[r²SCAN on r²SCAN+rVV10 geometries] Mo-site-doped 2H-MoSe₂ (P63/mmc) with an atomic ratio V/(Mo + V) of 4.17% (6.7×10²⁰ cm⁻³), bulk layered crystal, periodic array of neutral dopants, at the undoped r2SCAN+rVV10 lattice (remark: the same calculation in HSE06 missed its lab check): rigid-band optical mass change on switching on spin-orbit coupling (undoped host at the same hole concentration) = 0.0 %
[HSE06 on r²SCAN+rVV10 geometries] a bilayer of HfSSe (S-Hf-Se from the bottom) on HfSe2 in AbC AcB stacking, sites lettered from the bottom, anions in capitals, strained to a common lattice (remark: not checked against measurements): calculated band gap E_g = 1.1 eV
[PBEsol] bare Rh(111), band of the up-and-down vibration of H bonded to three Rh (one mode per cell) at the reacting site before the step C5H5* + H* → CpH (earlier: CpH dissociates at a bond to H), 1.0 nm² cell (remark: such values missed their lab check in r2SCAN+rVV10): harmonic wavenumber = 1126 cm^-1
[transition-state theory on RPBE] Ir/Ni(100), single adatom at a close-packed step (remark: the same calculation in r2SCAN+rVV10 missed its lab check on barriers; the adatom is metastable, as it's lower once it enters or rearranges the surface): terrace hopping rate per path at 25 °C = 1.8e-07 s⁻¹, terrace hopping rate per path at 100 °C = 0.0013 s⁻¹, terrace hopping rate per path at 250 °C = 31 s⁻¹, terrace hopping rate per path at 400 °C = 8200 s⁻¹
[CCSD(T)//ωB97X-D3(BJ)] gas-phase dissociative electron attachment e⁻ + Ir(dmae) → Ir⁻ + dmae, dmae: 2-dimethylaminoethoxo (remark: not checked against measurements): thermochemical threshold at 0 K = 2.00 eV
[LAK + Landauer transport] Al at the Σ7 (0001) twist grain boundary in hcp Ru, substituting for Ru, 2.26 solute atoms per nm² (remark: the same calculation in r2SCAN missed its lab check on pure metals' clean boundaries; may not be converged): impurity-induced excess boundary resistance (resistance × area) = 0.174 fΩ m², area-specific resistance = 0.807 fΩ m², mean probability of electron backscattering at the interface = 57.8 %, Landauer conductance per unit cross-sectional area = 0.7156 ×10¹⁵ S/m²
[r2SCAN] BAs:S (F-43m, [S] = 2.3×10²¹ cm⁻³, 6.25% of the As sublattice), periodic array of neutral dopants, at the undoped r2SCAN lattice, no spin-orbit coupling (remark: the same calculation in HSE06 missed its lab check): optical effective mass of the conduction electrons = 0.418 mₑ, intraband plasma frequency = 2.74 eV
[r2SCAN] N dangling bond bonded to two Si, close to the interface of Si₂N₂O on (001) Si, 3.2 Å into the amorphous Si2N2O from interface 2, total charge 0, reaction: N• + H2 → N-H + H (remark: one path at one site in one model; only one step of a longer route, starting from an intermediate; only H's modes are counted; not checked against measurements): vibrational zero-point term in the forward activation barrier for ¹H = -0.106 eV, ΔE_ZPE‡ (forward, D) = -0.075 eV, ΔZPE of the reverse barrier with hydrogen = -0.049 eV, zero-point contribution to the barrier of the back reaction with deuterium = -0.035 eV, ZPE correction to the reaction energy (H) = -0.057 eV, reaction ZPE change, products minus reactants, with D = -0.040 eV
[HSE06-D3(BJ)//r²SCAN+rVV10 with a ωB97M-V cluster correction] β-Si₃N₄(0001) functionalized with 6.0 NH₂ and 6.0 NH per square nanometer, reaction N-WF3(NH2)2* + NH3 → N-WF2(NH2)3* + HF (co-reactant's ligand exchange; following N-H* + WF6 → N-WF5* + HF and then N-WF5* + NH3 → N-WF4(NH2)* + HF and then N-WF4(NH2)* + NH3 → N-WF3(NH2)2* + HF; the grafted W is bonded to one N of the surface; one surface proton has also moved), 1.50 nm² cell (remark: r2SCAN+rVV10 missed its lab check on barriers; a higher saddle may lie on the way): transition-state energy relative to the separated reactants = 0.50 eV, barrier for the reverse step from an intermediate = 0.63 eV
[HSE06 on r²SCAN+rVV10 geometries] polar o-HfO₂ with 6.25% of the cations replaced by La and 1.56% of the O sites left vacant as compensation, (111) film at -2% biaxial strain, one quasi-random Hf30La2O63 cell, uniform polarization reversal with the polar and spacer layers swapping roles: calculated band gap E_g (at the transition state) = 5.3 eV
[r²SCAN+rVV10] short-circuited TiN(111)/Hf₀.₅Zr₀.₅O₂(001)/TiN(111) capacitor with a polar Pca2_1 film and Ti-terminated electrodes, 8 cation planes thick, ordered alloy, rock-salt TiN strained to fit the film, abrupt single-domain model, polarization counted from cubic fluorite, with 1/2 O removed and 1/2 N added for each outermost cation at its top interface, polarized toward the top interface, planes counted from the interface that the polarization points away from (remark: not checked against measurements; the film became distorted at an interface): mean Bader charge per cation in cation plane 1 = 2.20 e, mean Bader charge per cation in cation plane 2 = 2.67 e, mean Bader charge per cation in cation plane 3 = 2.67 e, mean Bader charge per cation in cation plane 4 = 2.67 e, mean Bader charge per cation in cation plane 5 = 2.67 e, mean Bader charge per cation in cation plane 6 = 2.62 e
[DD-RSH-CAM] Al4Sb3As (space group P-43m), Cd on Al's site, an ordered alloy (remark: spin-orbit coupling matters here, and is left out; not converged with the cell's size; this method missed its lab check): E(0/−) - E_VBM = 0.11 eV, E_CBM - E(0/−) = 1.36 eV